First-principles data

SrCu2Al3 in #63 by DFT (r2SCAN) => field gradient Vzz (Sr) -3.10 ×10²¹ V/m², field gradient's asymmetry (Sr) 0.73, quadrupole coupling size (Sr) 22.9 MHz, highest NQR line (Sr) 3.64 MHz, field gradient Vzz (Cu) -1.89 ×10²¹ V/m², field gradient's asymmetry (Cu) 0.47